DFT results

Task: estimate the r2SCAN+rVV10 result for HfO2 in the polar orthorhombic Pca2_1 structure with La replacing 3.12% and Gd replacing 3.12% of the cations, charge-balanced by vacancies on 1.56% of the O sites (stress-free, one quasi-random Hf30LaGdO63 cell, uniform polarization reversal with oxygen crossing the cation planes, through Pbcm).
Answer: mean anion displacement relative to the cations 0.689 Å and effective charge of an anion over its travel -2.05 e

Q: What does DD-PBE0 give for a single F-for-O substitution in an amorphous oxide with cation composition In:Ga:Zn = 2:1:3 (mean over sites) (remark: a learned potential made the glass; not checked against measurements; some of its traps are shallow in r2SCAN, and may ionise in a larger cell)?
A: The (+1/-1) transition level below the conduction band is -0.65 eV.

Q: What does optB88-vdW//rev-vdW-DF2 give for the reaction Ti(CH3CH(CH3)O)N* + H* → TiN* + CH3CH(CH3)OH* on N/Ti-terminated TiN(100) (remark: this method puts whole depositions too far uphill)?
A: The energy of reaction with all species adsorbed separately is 1.54 eV.

Q: What does rev-vdW-DF2 give for the reaction Al(hfac)I* → Al(hfac)* + I* on Al-terminated θ-CuAl2(001) (hfac: hexafluoroacetylacetonate) (remark: this method missed its lab check)?
A: The barrier height from the adsorbed reactant to the transition state is 0.64 eV.

Q: What does r2SCAN+rVV10 give for the reaction SiMe3(NMe2) → C5H14NSi* + H* (by C-H scission, on the surface's metal atoms; SiMe3(NMe2) = (dimethylamino)trimethylsilane) on O-precovered Mo(110) (θ = 0.5 ML, threefold hollows, 2×1 structure) (1.12 nm² cell) (remark: not checked against measurements)?
A: The reaction energy with the products still adsorbed and the surface annealed, referenced to the separated reactants is -0.57 eV.

Task: estimate the DFT-r2SCAN result for N on P's site next to a vacancy of P in zinc-blende InP (space group F-43m) (charge +3, Cs symmetry).
Answer: minimum N-In bond distance at the defect in the 64-site cell with one k-point 2.158 Å and net spin magnetic moment 0 μB

Task: estimate the PBE0-D3(BJ) on r2SCAN+rVV10 geometries result for the reaction Si-Si + HF → Si-F + H-Si of one molecule with one Si-Si bond in H12Si108 model of a-Si:H with 10% H (at one 2.49 Å bond picked for a low transition state, with the attacked Si bonded to 4 Si, and the leaving Si to 4 Si at angles of 82°, 111° and 132° to the bond) (remark: a learned potential made the glass; the highest of 2 saddles).
Answer: calculated Γ-point band gap of the cell at the transition state 2.17 eV

Q: What does scalar-relativistic r2SCAN give for the isolated neutral Pd–Sb diatomic system (lowest electronic state found, relative to the separate atoms) (remark: not checked against measurements)?
A: The interatomic potential at 1.4 Å is 43.68 eV, the interatomic potential at 1.5 Å is 27.02 eV, the interatomic potential at 1.6 Å is 16.27 eV, the interatomic potential at 1.8 Å is 4.654 eV, the interatomic potential at 2 Å is -0.025 eV and the interatomic potential at 2.2 Å is -1.635 eV.

Q: What does LAK on r2SCAN geometries give for a Zn atom (bonded to 4 O; to 5 O without the defect; 2.53 Å from the defect) at an O vacancy holding two H (charge +2; as one H on metal and a hydroxyl; the missing O was bonded to 1 In, 1 Ga and 1 Zn; nearest metals In at 2.0 Å, Ga at 2.0 Å, Zn at 2.5 Å, Zn at 2.9 Å and Ga at 2.9 Å) in amorphous InGaZnO4 (cooled at 3 K/ps) (remark: such values missed their lab check; a learned potential made the glass)?
A: The ⁶⁷Zn C_Q is 17.2 MHz.

Task: estimate the RPBE on rev-vdW-DF2 geometries result for one Ru atom on free-standing monolayer 1H-TaS2 with two S vacancies, one in each face and as close as they can be (remark: not checked against measurements).
Answer: out-of-plane migration barrier through the layer from the landing site 2.29 eV

Task: estimate the ωB97M-V//ωB97X-D3(BJ) result for gas-phase AlH⁺ production via e⁻ + AlH(NCO) → AlH⁺ + NCO + 2e⁻ (remark: not checked against measurements).
Answer: thermodynamic threshold energy at 0 K 11.84 eV

Q: What does scalar-relativistic r2SCAN give for the isolated neutral I–W diatomic system (lowest electronic state found, relative to the separate atoms) (remark: not checked against measurements)?
A: The interatomic potential at 0.4 Å is 8448.0 eV, the interatomic potential at 0.45 Å is 5843.2 eV, the interatomic potential at 0.5 Å is 4177.7 eV, the interatomic potential at 0.6 Å is 2293.9 eV, the interatomic potential at 0.7 Å is 1315.6 eV and the interatomic potential at 0.8 Å is 780.2 eV.

Task: estimate the PBEsol ΔSCF on r2SCAN+rVV10 geometries result for a surface Ta atom (bonded to 5 N, and to O of the adsorbate; 0.1 Å below the adsorbate-free surface's top heavy atom; Ta-N 1.96 to 2.35 Å, Ta-adsorbate O 1.94 Å) beside reacted O3 (split into 3 × O (on Ta)) on distorted cubic TaN(100) without adsorbates (coverage 0.65 per nm²) (remark: its lab check passed, but had no case like this; the thin slab distorts; the surface is metastable, as it has a lower form; the slab is probably too thin, so it may be 0.4 eV off; its calibration, in a metal, may not carry over; other products may be lower).
Answer: Fermi-referenced Ta 4f7/2 XPS binding energy calibrated to a single measured peak 24.25 eV

Task: estimate the r2SCAN+rVV10 result for the etch step *CoF + *F → CoF2(g) (the Co is an adatom, and takes F from the terrace) on Co(0001) with a terrace F density of 4.8 per nm² (0.84 nm² cell) (remark: not checked against measurements; the open-shell product is less sure).
Answer: desorption energy (E_des) of the gas-phase product 2.66 eV

Q: What does optB88-vdW//r2SCAN+rVV10 give for the reaction pyridine → C5H5N(H)* (in which the surface's O-H bond parts, with what it took from the surface in brackets) on amorphous Ta2O5 with 4.7 OH per nm² (1.27 nm² cell) (remark: not checked against measurements; one patch of a glass that a learned potential made; the product isn't quite the equation's; the slab has a lower form)?
A: The energy of the adsorbed products relative to the separated reactants is -1.30 eV.

Task: estimate the ωB97X-D3(BJ) result for the ligand-exchange pathway from MoCl5 + AlH3 to MoHCl4 + AlH2Cl in the gas phase.
Answer: internuclear separation of the reacting Mo–Cl bond in the first reactant 2.28 Å, Mayer bond order of the reacting Mo-Cl bond in the first reactant 1.13, Hirshfeld partial charge on the Mo atom of the first reactant 0.65 e, bond distance d(Al–H) (reactant 2, reacting bond) 1.59 Å, Mayer bond order (MBO) of the reactive Al–H bond in the second reactant 0.95 and net atomic charge of Al in the second reactant from Hirshfeld analysis 0.49 e

Q: What does DFT-HSE06 give for Al on Hf's site next to interstitial H in monoclinic HfO2 (space group P21/c) (charge -1, spin 1/2, about C1 symmetry, nucleus: H with 1 O at 0.97 Å and 1 Hf at 2.56 Å, part of the defect, 2.56 Å from the atom with the most spin) (remark: this charge is never the stable one)?
A: The isotropic component of the ¹H hyperfine tensor is 2.28 MHz, the ¹H anisotropic hyperfine constant b (A∥ = a + 2b) is 1.92 MHz, the spin-up minus spin-down electron count in the atom's Voronoi cell is 0.007 electrons and the site-projected net spin of s character (PAW sphere) is 0.001 electrons.

Q: What does DFT-r2SCAN give for an O atom (bonded to 2 In and 1 Ga at 2.03 to 2.16 Å) in non-crystalline In–Ga–Zn oxide with [In]:[Ga]:[Zn] = 4:2:3 (defect-free, quenched sample 2) (remark: such values missed their lab check; a learned potential made the glass)?
A: The C_Q(¹⁷O) is 4.20 MHz and the EFG asymmetry parameter η is 0.88.

Q: What does r2SCAN-D4//ωB97X-D3(BJ) give for dissociative electron capture by gaseous ZrF2Cl2 to give ZrF2Cl + Cl⁻ (remark: not checked against measurements)?
A: The thermodynamic threshold energy at 0 K is 1.48 eV.

Q: What does DFT-HSE06 give for wurtzite AlN with 4.17% B and 4.17% La on the cation sublattice (stress-free, one quasi-random Al44B2La2N48 cell) (remark: the same calculation in r2SCAN+rVV10 missed its lab check)?
A: The electromechanical coupling factor kt² is 6.8 %.

Task: estimate the ωB97M-V//PBE0-D3(BJ) result for the gas-phase reaction GeH3(OiPr) → GeH2 + iPrOH (remark: not checked against measurements).
Answer: one-step activation enthalpy at 298 K 231.6 kJ/mol, ΔG‡ (298 K, 1 bar), one step 232 kJ/mol, ΔG‡ (500 K, 1 bar), one step 232 kJ/mol and ΔG‡ (700 K, 1 bar), one step 232 kJ/mol

Task: estimate the RPBE result for Ga2O3 (space group #12) (β-gallia-type structure, axes b < c < a, β = 104°, in tension along [10-1], other stresses relaxed) (remark: the same calculation in r2SCAN missed its lab check; in r2SCAN an instability sets in before the peak).
Answer: theoretical tensile strength, taken at the first true-stress peak 9.28 GPa

Task: estimate the RPBE ΔSCF on r2SCAN+rVV10 geometries result for a surface Si atom (bonded to 4 Ni and Si, and to C of the adsorbate; level with the adsorbate-free surface's top heavy atom) beside intact adsorbed Mo(CO)6 on bare NiSi(010), in the setting Pnma, whose b is the shortest axis (coverage 0.89 per nm²) (remark: its lab check passed, but had no case like this; the thin slab distorts; the surface is metastable, as it has a lower form; at best metastable, as a reacted form is lower; a bond of the surface opens).
Answer: Fermi-referenced Si 2p3/2 XPS binding energy calibrated to a single measured peak 99.33 eV and Si 2p3/2 BE shift from the substrate signal -0.35 eV

Q: What does LAK + a wind-force scattering model give for the jump of one matrix silicon atom into an adjacent vacant silicon site in RhSi (space group #62) (3.09 Å jump with fractional vector 0, -1, 0) (remark: the same calculation in r2SCAN missed its lab check; may be far off, as the crystal has few carriers; its sign is often wrong in transition metals; the jump passes through an intermediate minimum)?
A: The electron-wind coefficient K = Z*_wind ρ for current along the jump (negative for a push along the electron flow) is 68 micro-ohm cm.